Calculations on a (0001) film of MnIr$_2$Al$_4$ (about 13 Å thick, orientation given in the ordered crystal's axes, with tin in place of the outermost aluminum) with r2SCAN+SOC yield a net magnetic moment of 0.5 μB/atom.
Calculations on a (100) slab of In$_6$GaBi$_2$ (space group C2/m, #12) (t$_{film}$ = 9.2 Å) with r2SCAN+D4+SOC yield a work function of 4.0 eV.
Calculations on a Ca-on-Ba substitution in rhombohedral BaCN$_2$ (substitution level 1/12) with hybrid DFT (HSE06) yield a substitution energy of 0.1 eV.
Calculations on a (110) slab of Pb$_3$SnS$_2$Se$_2$ (space group P4/mmm, #123) (t$_{film}$ = 11.9 Å) with DFT (PBEsol) yield an electron affinity of 3.4 eV.
Calculations on a (001) slab of V$_{11}$Co (space group Immm, #71) (t$_{film}$ = 6.1 Å) with r2SCAN+rVV10 yield a work function of 4.9 eV.
Calculations on a S-on-O substitution (site 2 of 3) in Pb$_3$Hf$_2$SnO$_9$ (space group P3m1, #156) (substitution level 1/18) with BLYP (remark: doubtful: it includes the strain energy of another functional's geometry) yield a substitution energy of 3.3 eV.
Calculations on a neutral vacancy on the Li sublattice in argyrodite Li$_6$PO$_5$Cl (calculated in a cell of 52 atoms) with hybrid DFT (HSE06) yield a calculated widest gap near the Fermi level of 5.177 eV, a calculated gap between filled and empty levels of 2.005 eV, a net spin moment of the cell of 1 μB and a largest spin moment on one atom of 0.835 μB.
Calculations on BaYbLuNiO5 (space group Imm2) with MACE-MPA-0 (machine-learned potential) yield a transverse speed of sound in a polycrystal of 2.399 km/s and an elastic Debye temperature of 337.9 K.
With DFT (r2SCAN), we obtain for LaFe$_2$Si (space group R3m, #160) a net magnetic moment of 0.8 μB/atom.
With MACE-MPA-0 (machine-learned potential), we obtain for GaBiO$_4$ (space group Cmmm, #65) a bulk modulus of 150 GPa.
Calculations on Mg$_3$YLu$_3$Co$_2$ (space group Pm, #6) with hybrid DFT (HSE06) yield a formation energy of 0.0 eV/atom.
With DFT (r2SCAN), we obtain for a neutral vacancy on the Zr sublattice (13-fold site) in Zr$_4$PdAg (space group P4/mmm, #123) (calculated in a cell of 24 atoms) a density of states within about 0.4 eV of the Fermi level of 0.743 states/eV per atom.
Calculations on a (111) slab of Ra$_2$Sn (space group Fm$\bar{3}$m, #225) (t$_{film}$ = 9.8 Å) with SCAN+rVV10 (remark: doubtful: the gap is so narrow that the bands may be crossed or inverted) yield a calculated band gap of 0.1 eV.
With DFT (r2SCAN), we obtain for an Ir-on-Cd substitution in Sr2PbO4-type Cd$_2$SnO$_4$ (substitution level 1/8) a lattice constant a of 5.570 Å, a lattice constant b of 10.04 Å, a lattice constant c of 3.218 Å, a mean distance from the doped site to its 6 nearest neighbours of 2.137 Å and a change in volume per atom of 1.318 %.
Calculations on Sb$_2$STe$_2$ (space group R$\bar{3}$m, #166) with HSE06+D3 yield a volume of 29 Å³/atom.
With HSE12, we obtain for a (11$\bar{2}$0) slab of SrCa$_2$Zn$_2$Ga$_2$ (space group R$\bar{3}$m, #166) (t$_{film}$ = 11.2 Å) (remark: doubtful: it includes the strain energy of another functional's geometry) a surface energy of 0.9 J/m2.
With DFT (PBEsol), we obtain for ZrScIr$_3$In$_2$ (space group Pm, #6) a density of states within about 0.4 eV of the Fermi level of 0.582 states/eV per atom and an energy of mixing from Sc2Ir3In2 and Zr2Ir3In2 in the R3m structure of 3.119 meV/atom.
With vdW-DF2, we obtain for the (110) surface of TiVO4 (space group Pmma) (7.9 Å film) (remark: doubtful: it includes the strain energy of another functional's geometry) a surface energy of 1.1 J/m2.
Calculations on a (110) slab of ordered PbSe$_{0.5}$Te$_{0.5}$ (space group P2/m, #10) (t$_{film}$ = 7.7 Å) with HSE12 yield an ionization energy of 5.3 eV.
Calculations on a neutral vacancy on the O sublattice in MnO (space group R$\bar{3}$m, #166) (28-atom supercell at -3.6% (0001) epitaxial strain) with DFT (PBEsol) yield a mean outward shift of the defect site's first shell of neighbours of -0.141 Å and a largest shift of a host atom of 0.141 Å.
With DFT (r2SCAN), we obtain for a neutral Ge antisite on the N site in Ta$_3$GeN (space group Cmcm, #63) (vs. pure elements, 30 atoms/cell) a formation energy of 5.6 eV.
Calculations on Hf$_2$TaNbN$_2$ (space group P4mm, #99) with hybrid DFT (HSE06) yield a volume of 14 Å³/atom.
Calculations on a Na-on-Li substitution in LiNb$_3$O$_8$ (space group Cm, #8) (substitution level 1/4) with DFT (PBEsol) yield a substitution energy of 0.6 eV.
With BEEF-vdW, we obtain for a neutral vacancy on the Mg sublattice in MgPd$_4$Sb (space group C2/m, #12) (calculated in a cell of 36 atoms) a density of states within about 0.4 eV of the Fermi level of 0.406 states/eV per atom.